According to ensemble Monte Carlo (on r²SCAN's valleys corrected by HSE06), SrZnO2 in Pnma has an average electron transit velocity for the first 50 nm traveled in a 300 kV/cm field of 1.596 10⁷ cm/s and a drift velocity of electrons in an electric field of 300 kV/cm of 1.66 10⁷ cm/s.